Computed values

| compound | symmetry | case | method | remark | result |
|---|---|---|---|---|---|
| SnY2S | I4_1/amd | - | DFT (PBEsol) | - | stiffness matrix element C33 193.0 GPa; stiffness matrix element C44 21.55 GPa; highest zone-center phonon frequency of the computed cell 267.6 cm^-1; Poisson's ratio (Voigt–Reuss–Hill average) 0.272; longitudinal sound speed in the polycrystalline material 4.761 km/s; shear sound speed (polycrystalline) 2.665 km/s |
| Ga2AgSc8(110) surface | C2/m | thickness t = 8.9 Å | hybrid DFT (HSE06) | doubtful: it includes the strain energy of another functional's geometry | surface energy σ 1.41 J/m2 |
| PdTeO3 | P2_1/m | 2D slab, 1 layer thick | r2SCAN+rVV10 | - | ⟨dNN⟩ 1.912 Å; thickness between the outermost atoms 4.329 Å; a-axis lattice constant 3.840 Å; lattice constant b 6.377 Å |
| potassium hexafluoroosmate(V) | R-3 | neutral F vacancy, 24-atom supercell | DFT (r2SCAN) | - | average outward displacement of the defect's nearest neighbors 0.132 Å; max. displacement of host atoms 0.472 Å |
| InTlNa2S4 | P2/m | Se-for-S substitution (next to 2 In, 3 Na and 1 Tl), substituted fraction x = 1/16 | SG4 | - | energy of substitution 0.15 eV |
| Pb3O4 | Pbam | Ca substituting for Pb (site 2 of 2), 1 in 12 | DFT (r2SCAN) | - | a-axis lattice constant 6.688 Å; lattice constant b 10.00 Å; lattice constant c 3.441 Å; avg. dopant–NN distance (6 neighbors) 2.454 Å; volume change per atom -3.543 % |
| Si6C | R3m | Ge substituting for C (site 1 of 2), 1 in 8 | AM05 | - | electronic density of states near the Fermi level (within about 0.4 eV) 0.085 states/eV per atom |
| SnGeSe4 | P-42c | - | PET-OMAD-S (machine-learned potential) | - | lowest ω_opt(Γ) (< 0 if imaginary) 32.24 cm^-1 |
| AlCuIrZr | F-43m | neutral Ir vacancy, 32-atom supercell | DFT (r2SCAN) | - | average outward displacement of the defect's nearest neighbors -0.031 Å; max. displacement of host atoms 0.127 Å |
| Ga2ScY5O2 | Amm2 | - | MACE-MPA-0 (machine-learned potential) | - | shear sound speed (polycrystalline) 2.880 km/s; Debye temperature from elastic wave velocities 347.8 K |
| GaIn4As4Sb | Imm2 | - | SevenNet-l3i5 (machine-learned potential) | - | average volume per atom 29.7 A^3/atom |
| ZnHgBeTe3(010) surface | Imm2 | thickness t = 6.4 Å | hybrid DFT (HSE06) | - | computed electronic band gap 1.77 eV |